First-principles data

S2SeTeZn4 (space group Pm), 2 + 2 superlattice by Stillinger-Weber (force field) => average volume per atom 22.9 A^3/atom
CoNi2Cu (space group P3m1) by EAM (force field) => average volume per atom 11.3 A^3/atom
MoTeSe (space group R3m) by LDA => direction-averaged hole mass mh (harmonic mean) 1.066 m0, Voigt–Reuss–Hill shear modulus 34.79 GPa, polycrystalline Young's modulus (Hill) 84.64 GPa, elastic stiffness constant C11 163.7 GPa, elastic stiffness constant C12 41.49 GPa, elastic stiffness constant C13 18.95 GPa
FeCoPdPtB4 (space group P1), 2 + 2 superlattice by vdW-DF-cx (remark: doubtful: it includes the strain energy of another functional's geometry) => ΔHf -0.22 eV per atom
CoNiY (space group Imma) by PBE => total magnetic moment per atom 0.29 μ_B/atom
Ti2HfSiS8 (space group Pmmm), 1 + 1 superlattice by PBEsol => ΔHf -1.06 eV per atom
CoPd3S2Te2 (space group P3m1) by PBE => highest Γ-point phonon frequency of the simulation cell 217.1 cm⁻¹
Al2As2Ga2PSb (space group Amm2), 1 + 1 superlattice by GFN1-xTB (tight binding) => highest Γ-point phonon frequency of the simulation cell 365.4 cm⁻¹
CCr2N3Ti2 (space group Cmm2), 2 + 2 superlattice by PBEsol => mean bond length at the Cr site for 6-fold coordination 2.057 angstrom
Al2GaInN4 (space group Pm), 1 + 1 superlattice by PBEsol => average volume per atom 11.8 A^3/atom
N2TaTi (space group P-6m2) by PET-MAD-S 1.6 (machine-learned potential) => elastic stiffness constant C44 180.1 GPa, highest Γ-point phonon frequency of the simulation cell 697.2 cm⁻¹, Poisson's ratio from the Hill-averaged bulk and shear moduli 0.203, speed of sound (longitudinal, polycrystalline) 7.119 km s⁻¹, isotropic aggregate VS 4.344 km s⁻¹, Debye temperature (elastic) 662.2 K
ordered TaAs0.5P0.5 (space group Imm2) by PBE => DOS near EF (about ±0.4 eV) 0.206 states/eV per atom
Fe2S2SeTe (space group Pm), 2 + 2 superlattice by PBEsol => mean bond length at the Te site for 4-fold coordination 2.470 angstrom, mean bond length at the Se site for 4-fold coordination 2.395 angstrom
BaHfO6PbSn (space group P4mm), 1 + 1 superlattice by PBEsol => effective mass of electrons 0.42 m0
ClCsI2Sn (space group P4/mmm) by PBE => ΔHf -1.19 eV per atom
Sc2SeTe2, sheet, two layers, parallel, Te over Sc by PBE+D3(BJ) => interlayer binding energy of the bilayer 0.355 J/m2
CoNiSSe (space group P3m1), 1 + 1 superlattice by PBEsol => DOS near EF (about ±0.4 eV) 0.809 states/eV per atom
BiFeO3 (space group R3c) by PBEsol (remark: not the ground state) => ΔHf -1.26 eV per atom
ordered InSe0.5S0.5, sheet, two layers, turned 180°, Se over In by HSE06 => calculated min. direct gap 2.080 eV
SiGeC6 (space group P-4m2), 1 + 1 superlattice by GFN1-xTB (tight binding) => direction-averaged hole mass mh (harmonic mean) 0.746 m0, Voigt–Reuss–Hill shear modulus 209.4 GPa, polycrystalline Young's modulus (Hill) 510.5 GPa, elastic stiffness constant C11 576.1 GPa, elastic stiffness constant C12 89.73 GPa, elastic stiffness constant C13 199.8 GPa
Mg3S2Se4Zn3 (space group Pmn21), 2 + 2 superlattice by PBEsol => effective mass of electrons 0.16 m0
CoPt2Ni2 (space group R3m) by PET-OMat-S (machine-learned potential) => bulk modulus B 212 GPa
GeSe4V (space group P-3m1), 2 + 2 superlattice by optB86b-vdW (remark: doubtful: the average over energy may be far from the value at the Fermi level itself, and can even change the other way) => DOS near EF (about ±0.4 eV) 0.533 states/eV per atom
Al3As4Ga3P2 (space group P-4m2), 1 + 1 superlattice by MACE-MPA-0 (machine-learned potential) => ΔHf -0.45 eV per atom